Computed values

Q: What does r2SCAN+U give for Sr5V3O13 in P63/m?
A: The modulus of elasticity in shear is 32 GPa and the E-modulus is 84 GPa.